Calculated properties

Pt4TiZr3Si4 (space group Pm, no. 6) (+2% isotropic strain within the (001) plane) was studied in r²SCAN, where its unit-cell edge length a equals 6.699 Å, its unit cell dimension b equals 3.960 Å, its c-axis lattice parameter equals 7.414 Å, its crystal density equals 10.25 g/cm3, its mean nearest-neighbour (NN) spacing equals 2.554 Å and its minimum first-shell distance around Pt equals 2.420 Å.
niobium oxide arsenate (space group P4/nmm, no. 129) was studied in GGA-PBEsol (remark: without LO-TO splitting), where its highest optical phonon frequency at Γ equals 983 cm^-1.
Within GGA-PBEsol, Cs2LiSbBr6 (space group P4/mmm) (remark: doubtful: the gap is so narrow that the bands may be crossed or inverted) is found to have a calculated energy band gap of 0.12 eV.
Within EAM (force field), Mo2TaTi (space group Fm-3m, no. 225) is found to have an arithmetic mean of the Voigt and Reuss shear moduli of 86.34 GPa, an isotropic Young's modulus in the Voigt–Reuss–Hill (VRH) scheme of 227.1 GPa, a second-order elastic constant C11 of 296.0 GPa, a second-order elastic constant C12 of 158.7 GPa, a second-order elastic constant C44 of 100.6 GPa and a polycrystalline Poisson's ratio ν (Hill average) of 0.315.
Bi3Sn2In3Au7 (space group P3m1, no. 156) (-1% isotropic strain within the (0001) plane) was studied in GGA-PBE, where its density of states within about 0.4 eV of the Fermi energy equals 0.428 states/eV per atom, its strain-induced change in total energy equals 0.651 meV per atom and its avg. in-plane stress (+ = tension) equals -0.178 GPa.
Within GGA-PBEsol, VTiO4 (space group P-421m, no. 113) (+1.5% isotropic strain within the (100) plane) is found to have a density of states within about 0.4 eV of the Fermi energy of 0.396 states/eV per atom, a spin polarization near the Fermi level of 86.96 %, a maximum site-projected spin moment of 0.936 μ_B and an avg. in-plane stress (+ = tension) of 4.506 GPa.
InGaYN3 (space group P3m1, no. 156) was studied in MACE-MPA-0 (machine-learned potential), where its V/N equals 12.5 Å³ per atom.
Within PBE+D3, As2O2BrI (space group P4mm, no. 99) is found to have a V/N of 19.6 Å³ per atom.
Within r²SCAN, InScY2N4 (space group P2/m, no. 10) (remark: doubtful: it includes the strain energy of another functional's geometry) is found to have a formation energy per atom of -1.51 eV atom⁻¹.
Within PBE0, Pb4S3Se (space group R-3m, no. 166) (-3% (0001) biaxial strain, out-of-plane dimension fixed) is found to have a calculated Eg (direct) of 0.917 eV.
Gd2Ni8P (space group Amm2) was studied in PBE+U, where its maximum site-projected spin moment equals 6.910 μ_B.
Al3Ga3Sb4As2 (space group Pmm2, no. 25) was studied in PET-OMat-S (machine-learned potential), where its Debye temperature (elastic) equals 284.5 K.
Within DFT-LDA, 1T-HfS2 (space group P-3m1) (+1% biaxial strain in the (0001) plane) is found to have a V/N of 21.0 Å³ per atom.
Sn2RbCsCl6 (space group P4/mmm, no. 123) was studied in PET-OMat-S (machine-learned potential), where its lowest q = 0 optical phonon frequency ν_opt (minus sign if imaginary) equals -34.83 cm^-1.
Ag2TaNbO6 (space group Fm-3m) was studied in SevenNet-l3i5 (machine-learned potential), where its incompressibility equals 201 GPa.
Within HSE06@PBE, AlNaAsI (space group Fmmm, no. 69) is found to have a calculated energy band gap of 1.84 eV.